| formula | case | method | remark | mean Cl-La bond order ICOBI (added Cl bonded to 3 La) |
|---|---|---|---|---|
| reconstructed hydroxylated hexagonal La₂O₃(0001) with OH groups after adsorption of 6.7 HCl/nm² | 1.20 nm² cell | r2SCAN+rVV10 | a rebuilt layer, which a real surface needn't reach; from a provisional projection | 0.33 |